Calculated properties

crystal & system & theory & remark & result \\
\hline
substitutional Ge at a site 3.6 Å below the Cu(100) surface & - & r2SCAN+rVV10 on rescaled rev-vdW-DF2 geometries & the same calculation in rev-vdW-DF2 missed its lab check on pure metals & E_sub (Ge replacing Cu, solid Ge and Cu as references) 0.00 eV; segregation energy relative to the equivalent site 5.4 Å below the surface (negative if this site is favored) 0.03 eV \\
unsupported (100) nanosheet comprising 6 cationic layers of orthorhombic Pbcn-ZrO2 & clean surfaces, biaxial strain ε = +3%, indices of the 5.0 × 5.6 × 5.2 Å bulk cell & r2SCAN+rVV10 & not checked against measurements; the Pbcn crystal isn't quite a minimum & separation of cation layers 1 and 2 (layer 1 outermost, mean of the two faces) 2.430 Å; separation of cation layers 2 and 3 (layer 1 outermost, mean of the two faces) 2.447 Å; separation of cation layers 3 and 4 (layer 1 outermost, mean of the two faces) 2.442 Å \\
bare Mo(110) surface & surface Mo atom (bonded to H and 10 Mo; level with the adsorbate-free surface's top heavy atom; one of 3 alike) beside the adsorbed product of the step OMe* → H2C=O* + H* (earlier: OMe is adsorbed alone), adsorbed at an areal density of 0.89/nm² & PBEsol ΔSCF on r2SCAN+rVV10 geometries & the product may have lower forms & molybdenum 3d5/2 electron binding energy below the Fermi level after calibration against a single experimental peak 227.71 eV; Mo 3d5/2 relative binding energy (substrate line set to zero) -0.19 eV \\
hexagonal gallium nitride & F-vacancy pair (F_i–Va_Ga), charge -1, spin 1/2, about C1 symmetry, nucleus: N with 4 Ga at 1.94 to 1.96 Å, 2.93 Å from the atom with the most spin & HSE06 & - & ¹⁴N isotropic hyperfine coupling constant 4.62 MHz; b(¹⁴N) in A∥ = a + 2b 1.89 MHz; CQ(¹⁴N) -0.12 MHz; EFG asymmetry parameter η 0.30; net unpaired spin inside the atomic Voronoi polyhedron 0.032 electrons; Ns↑ − Ns↓ in the atom's PAW sphere 0.002 electrons \\
N penetration into Ru(0001) & 6 N adatoms per cell (10.5 per nm²), the least tightly bound one going from its lowest-energy absorbed state up to 2.15 Å deep to the lowest-energy one 2.15–4.3 Å deep, the rest staying on the surface & RPBE on rescaled rev-vdW-DF2 geometries & not checked against measurements & energy barrier for the entire pathway, neglecting zero-point vibrational energy 1.58 eV \\
gas-phase protolysis Ir(MeCp)(cod) + HCl → Ir(cod)Cl + MeCpH & MeCpH: 1-methylcyclopentadiene, cod: 1,5-cyclooctadiene & ωB97M-V//ωB97X-D3(BJ) & - & Eckart tunneling coefficient of the highest-lying transition state at 100 °C 1; Eckart tunneling coefficient of the highest-lying transition state at 200 °C 1; Eckart tunneling coefficient of the highest-lying transition state at 300 °C 1; Eckart tunneling coefficient of the highest-lying transition state at 400 °C 1 \\
reaction IrH(PF3)4(g) + SiCl4(g) + 3/2 H2(g) → IrSi(s) + 4 PF3(g) + 4 HCl(g) & - & optB88-vdW//rev-vdW-DF2 & this method missed its lab check, putting depositions too far uphill & ΔE_elec of reaction 3.84 eV; Gibbs free energy change at 200 °C for gaseous reactants and products each at 1 bar 0.15 eV; Gibbs free energy change at 300 °C for gaseous reactants and products each at 1 bar -0.56 eV; Gibbs free energy change at 400 °C for gaseous reactants and products each at 1 bar -1.26 eV \\
the Σ3 (552)/(112)[1-10] asymmetric tilt grain boundary in fcc Ir & - & PBEsol & not checked against measurements & work of separation, W_sep 5.52 J/m² \\